First-principles data

Compound  Symmetry  Case  Functional  Cell volume per atom [Å³ per atom]
cubic perovskite rubidium magnesium fluoride  -  -  MACE-MPA-0 (machine-learned potential)  14.0
orthorhombic AlAs2In2Sb  Imm2  -2% uniaxial strain along [001]  GGA-PBEsol  28.3
InGaSeTe  P-6m2  -  PBE+D3(BJ)  29.4
Li2NiAlO4  C2/m  -3% biaxial strain in the (001) plane  PET-OMat-S (machine-learned potential)  8.3